Computed values

According to DFT (LDA), a neutral B interstitial (B(i)) in Au3Bi5Sb [P31m, No. 157] (supercell of 27 atoms) has a density of states within about 0.4 eV of the Fermi energy of 0.463 states/eV per atom.

At the DFT-PBEsol level, a neutral Mg antisite on the Ir site (MgIr) (14-fold site) in Mg2Ir5B2As [P4/mbm, No. 127] (supercell of 40 atoms) shows a density of states within about 0.4 eV of the Fermi energy of 0.278 states/eV per atom.